Task: estimate the r2SCAN meta-GGA result for the (010) surface of Th2Cu2Sn (space group Cmmm).
Answer: vacuum work function 4.24 eV

Q: What does r2SCAN meta-GGA give for the (120) surface of La2Au5Ge3 (space group Ibam)?
A: The vacuum work function is 4.13 eV.

Q: What does r2SCAN meta-GGA give for the (100) surface of SrRhPb (space group Pnma)?
A: The vacuum work function is 2.37 eV.

Task: estimate the r2SCAN meta-GGA result for the Nb₆Si₅ (170) surface (space group Ibam).
Answer: vacuum work function 4.23 eV

Task: estimate the r2SCAN meta-GGA result for the CeRh₃B₂ (112̄1) surface (space group P6/mmm).
Answer: vacuum work function 3.86 eV

Task: estimate the r2SCAN meta-GGA result for the ZrAgZn (213̄0) surface (space group P6₃/mmc).
Answer: vacuum work function 4.57 eV

Task: estimate the r2SCAN meta-GGA result for the YNiP (101̄4) surface (space group P6₃/mmc) (NSP calculation).
Answer: vacuum work function 3.56 eV

Task: estimate the RPBE result for the (31-1) surface of Pd5S2 (space group C2/c).
Answer: vacuum work function 4.82 eV

Task: estimate the r2SCAN meta-GGA result for the La₂NiAl₆Si₄ (101̄4) surface (space group R3̄m) (NSP calculation).
Answer: vacuum work function 3.91 eV

Q: What does r2SCAN+rVV10 give for the Y₈C₃O₂ (100) surface (space group C2/m)?
A: The vacuum work function is 3.81 eV.

Q: What does DFT (PBEsol) give for the (100) surface of NdMg5Ni (space group Cmcm) (no spin)?
A: The vacuum work function is 3.47 eV.

Task: estimate the r2SCAN meta-GGA result for the NiRhAl₂ (102) surface (space group P4/mmm) (NSP calculation).
Answer: vacuum work function 4.92 eV

Task: estimate the r2SCAN meta-GGA result for the SrRu₃O₉ (021) surface (space group P2₁/m).
Answer: vacuum work function 5.81 eV

As measured, TiSi2 (Fddd) has a work function of 4 eV.
Q: What does r2SCAN+rVV10 give for the C49 titanium disilicide (021) surface (space group Cmcm)?
A: The vacuum work function is 4.89 eV.

Q: What does r2SCAN meta-GGA give for the (11-26) surface of Pr2Ir3Al (space group R-3m)?
A: The vacuum work function is 3.38 eV.

Q: What does r2SCAN meta-GGA give for the Fe₅Ir (131) surface (space group Cmmm)?
A: The vacuum work function is 4.89 eV.

Task: estimate the r2SCAN meta-GGA result for the AgTe₅ (001) surface (space group Cmcm).
Answer: vacuum work function 5.04 eV

Q: What does r2SCAN meta-GGA give for the Ni₅Si₂ (312) surface (space group P4/mmm) (NSP calculation)?
A: The vacuum work function is 4.73 eV.

Task: estimate the r2SCAN meta-GGA result for the (100) surface of NbGaSi (space group Fdd2).
Answer: vacuum work function 3.96 eV

Q: What does r2SCAN meta-GGA give for the RuNbO₄ (110) surface (space group I4₁md)?
A: The vacuum work function is 6.23 eV.

Task: estimate the r2SCAN meta-GGA result for the Mn₃FeGe₂ (010) surface (space group Amm2).
Answer: vacuum work function 4.30 eV

Q: What does r2SCAN meta-GGA give for the (310) surface of Hf2TcGa2 (space group P4/mbm)?
A: The vacuum work function is 4.50 eV.

Q: What does r2SCAN meta-GGA give for the Mo₂Be₃B₂ (151) surface (space group Cmmm)?
A: The vacuum work function is 4.26 eV.

Q: What does r2SCAN meta-GGA give for the Mn₃Pt (101̄3) surface (space group P6₃/mmc)?
A: The vacuum work function is 4.10 eV.